α-cristobalite SiO2(101) with 4.9 Q³ silanols/nm², C atom (in C9H23HfN2O; bonded to 3 H and C; one of 4 alike) of the adsorbed product of the step O-Hf(NEtMe)3* + iPrOH → O-Hf(NEtMe)2(OiPr)* + HNEtMe (earlier: Hf(NEtMe)4 binds at O-H and loses NEtMe as HNEtMe), surface coverage 0.61 nm⁻²; HSE06 ΔSCF on r2SCAN+rVV10 geometries (remark: not checked against measurements; the product may have lower forms); core-level C 1s binding-energy shift (relative to C bonded to 3 H and C in gaseous iPrOH) -0.66 eV
bare Mo(110), C atom (in CH3; bonded to 3 H, and to 3 Mo of the surface) of the adsorbed product of the step AlMe3 → AlMe2* + Me*, coverage 0.89 per nm²; RPBE ΔSCF on r2SCAN+rVV10 geometries (remark: not checked against measurements; the product may have lower forms); chemical shift of the carbon 1s binding energy relative to carbon bound to 3 H and Al in vapour-phase trimethylaluminium, after adding the work function that the surface has before adsorption -0.70 eV
diamond (carbon), substitutional N impurity, charge +1, atom: C with 3 C at 1.54 Å and 1 N at 1.56 Å, 1.6 Å from the defect; HSE06 ΔSCF on r2SCAN geometries (remark: such values missed their lab check); C 1s core-level binding energy shift from the defect-free crystal 2.26 eV
bare, unpassivated (-111) surface of the monoclinic polymorph of HfO2, C atom (bonded to H, 2 C and Ru; one of 7 alike) of intact adsorbed Ru(EtCp)2, surface coverage 0.76 nm⁻²; PBEsol ΔSCF on r2SCAN+rVV10 geometries (remark: not checked against measurements); core-level C 1s binding-energy shift (relative to C bonded to H, 2 C and Ru in gaseous Ru(EtCp)2, 1.43, 1.43 and 2.18 Å from its heavy neighbours) 0.08 eV
clean C54 TiSi2(001) surface, C atom (bonded to H and 2 O, and to Si of the surface) of intact adsorbed HCOOH, surface coverage 0.64 nm⁻²; r2SCAN ΔSCF on r2SCAN+rVV10 geometries (remark: not checked against measurements; the thin slab distorts; the surface is metastable, as it has a lower form); vacuum-referenced C 1s BE shift (WF of the adsorbate-free surface added) from C coordinated to H and 2 O in HCOOH vapor -4.80 eV; initial-state part of the C 1s shift (relative to C bonded to H and 2 O in gaseous HCOOH, after adding the adsorbate-free surface's work function) -0.81 eV; final-state (screening) part of the C 1s shift (relative to C bonded to H and 2 O in gaseous HCOOH, after adding the adsorbate-free surface's work function) -3.99 eV
bare W(110), C atom (bonded to H and 2 C, and to 2 W of the surface; C-C 1.49 to 1.50 Å, C-surface W 2.23 to 2.48 Å; one of 2 alike) of intact adsorbed RuCp2, coverage 0.88 per nm²; RPBE ΔSCF on r2SCAN+rVV10 geometries (remark: not checked against measurements; partly dissociated, with a bond stretched by over 18%); binding-energy shift ΔEB of the C 1s level from that of C bound to H, 2 C and Ru in gaseous Cp2Ru after addition of the adsorbate-free surface's work function φ -1.02 eV
amorphous Al2O3 with a surface OH density of 7.2 nm⁻², C atom (bonded to 3 H and Al; one of 2 alike) of intact adsorbed AlHMe2, surface coverage 0.90 nm⁻²; PBEsol ΔSCF on r2SCAN+rVV10 geometries (remark: not checked against measurements; one small patch, and a learned potential made the glass; the surface is metastable, as it has a lower form; a bond of the surface opens); core-level C 1s binding-energy shift (relative to C bonded to 3 H and Al in gaseous AlHMe2) -1.48 eV
(2×2) phase of fcc-site O on Ir(111) at 1/4 ML coverage, C atom (in C10H10Co2O4; bonded to O and 2 Co, and to Ir of the surface) of reacted dicobalt hexacarbonyl tert-butylacetylene (split into C10H10Co2O4 (on Ir), CO (on Ir and O) and CO2 (with O from the slab, with no bond to the surface)), surface coverage 0.98 nm⁻²; RPBE ΔSCF on r2SCAN+rVV10 geometries (remark: not checked against measurements; other products may be lower); core-level C 1s binding-energy shift (relative to C bonded to O and Co in gaseous CCTBA, after adding the adsorbate-free surface's work function) -1.99 eV
pristine RuAl (110) facet, C atom (bonded to 3 H and C; one of 2 alike) of intact adsorbed tricarbonyl(2,3-dimethylbutadiene)ruthenium, surface coverage 1.00 nm⁻²; RPBE ΔSCF on r2SCAN+rVV10 geometries (remark: not checked against measurements; at best metastable, as a reacted form is lower; the hole is probably overscreened in this small cell; a charge-transfer final state, so the main line may lie higher); core-level C 1s binding-energy shift (relative to C bonded to 3 H and C in gaseous Ru(dmbd)(CO)3, after adding the adsorbate-free surface's work function) -1.39 eV
Ru(0001) slab with H adatoms in threefold fcc sites at full monolayer coverage, C atom (bonded to 3 H and N; one of 8 alike) of intact adsorbed Zr(NMe2)4, surface coverage 0.99 nm⁻²; PBEsol ΔSCF on r2SCAN+rVV10 geometries (remark: not checked against measurements; partly dissociated, with a bond stretched by over 18%; a bond of the surface opens); C 1s core-level shift with respect to C bound to 3 H and N in gaseous TDMAZ after adding the adsorbate-free surface's work function -0.67 eV
bare Co(0001), C atom (in C2H5; bonded to 2 H and C, and to 3 Co of the surface) of reacted AlEt3 (split into C4H10Al (on Co) and C2H5 (on Co)), coverage 1.19 per nm²; r2SCAN ΔSCF on r2SCAN+rVV10 geometries (remark: not checked against measurements; other products may be lower); core-level C 1s binding-energy shift (relative to C bonded to 2 H, C and Al in gaseous AlEt3, after adding the adsorbate-free surface's work function) -0.26 eV; initial-state part of the C 1s shift (relative to C bonded to 2 H, C and Al in gaseous AlEt3, after adding the adsorbate-free surface's work function) 2.84 eV; final-state (screening) part of the C 1s shift (relative to C bonded to 2 H, C and Al in gaseous AlEt3, after adding the adsorbate-free surface's work function) -3.10 eV
hydroxylated (0001) surface of wurtzite ZnO with 5.6 bridging OH groups per nm², C atom (in C2F3O2; bonded to 3 F and C) of the adsorbed product of the step OH* + CF3COOH → O2CCF3* + H2O, surface coverage 0.92 nm⁻²; r2SCAN ΔSCF on r2SCAN+rVV10 geometries (remark: not checked against measurements; the slab has an unscreened polarization field; the product may have lower forms; less sure, as electrons probably drifted into a level that the hole pulls down); C 1s binding energy shift relative to C bonded to 3 F and C in gas-phase CF3COOH -3.06 eV; C 1s BE shift due to final-state effects (ref. C bound to 3 F and C in CF3COOH vapour) -1.36 eV
hydroxylated m-ZrO2(-111) at a bridging OH coverage of 4.5 nm⁻², C atom (in C6H4N3; bonded to N and 2 C; one of 2 alike) of reacted benzotriazole (split into C6H4N3 (on Zr) and H (on O)), surface coverage 0.75 nm⁻²; HSE06 ΔSCF on r2SCAN+rVV10 geometries (remark: not checked against measurements; other products may be lower); core-level C 1s binding-energy shift (relative to C bonded to N and 2 C in gaseous benzotriazole, 1.36, 1.39 and 1.41 Å from its heavy neighbours) -1.58 eV
pristine TiN (100) facet, C atom (bonded to 3 H and C) of intact adsorbed BuNH2, surface coverage 0.86 nm⁻²; PBEsol ΔSCF on r2SCAN+rVV10 geometries (remark: not checked against measurements; the hole is probably overscreened in this small cell); core-level C 1s binding-energy shift (relative to C bonded to 3 H and C in gaseous BuNH2, after adding the adsorbate-free surface's work function) -1.54 eV
hydroxylated MgO(111) surface with 13.1 bridging OH groups per nm², C atom (bonded to 3 H and Al; one of 2 alike) of intact adsorbed AlMe2Cl, surface coverage 1.09 nm⁻²; r2SCAN ΔSCF on r2SCAN+rVV10 geometries (remark: not checked against measurements); C 1s BE shift from the vapor-phase Me2AlCl value for C with bonds to 3 H and Al -3.37 eV; initial-state part of the C 1s shift (relative to C bonded to 3 H and Al in gaseous AlMe2Cl) -2.48 eV; final-state (screening) part of the C 1s shift (relative to C bonded to 3 H and Al in gaseous AlMe2Cl) -0.89 eV
2×1-reconstructed Si(100) slab with both atoms of every dimer singly H-terminated, C atom (in C5H13O2Si; bonded to 2 H and 2 C) of the adsorbed product of the step Si-H* + Si(nPr)(OMe)3 → Si-Si(nPr)(OMe)2* + MeOH, surface coverage 0.85 nm⁻²; PBEsol ΔSCF on r2SCAN+rVV10 geometries (remark: not checked against measurements; the product may have lower forms); core-level C 1s binding-energy shift (relative to C bonded to 2 H and 2 C in gaseous Si(nPr)(OMe)3) -1.09 eV